Simulation summary

1. orthorhombic InVO4: PBEsol+DMFT calculated bandgap 3.89 eV
2. Co3 Si1 in P63/mmc, -2.4% [0001] uniaxial strain: HISS calculated bandgap 0.00 eV; vs lab value: unstrained Co3 Si1 (phase not stated): band gap 0 eV (metallic, no gap)
3. Tl2O2ClI in Pmm2: HSE06+D3(BJ) calculated bandgap 0.72 eV
4. As1 Li1 Pd5 in P4/mmm: PBEsol calculated bandgap 0.00 eV
5. In1 Ni1 Rh1 Sc1 in Imm2: PBEsol+DMFT calculated bandgap 0.00 eV
6. Ni1 Pd2 Sc6 Zn3 in Cmmm: HSE06 calculated bandgap 0.00 eV
7. Al1 C2 K1 O6 in R-3: PBEsol calculated bandgap 4.71 eV
8. ordered Ba0.25Ca0.75Se in P4/mmm, under an applied pressure of 2 GPa: HSE06 calculated bandgap 2.73 eV